r2SCAN+D3(BJ) predicts that C14H8Fe2N6O4S4 [P-1] (at 2 GPa) has a magnetization M of 0.05 Bohr magnetons per atom. WC predicts that tetragonal Zn3NiMn2 [P4/mmm] has a magnetization M of 0.93 Bohr magnetons per atom.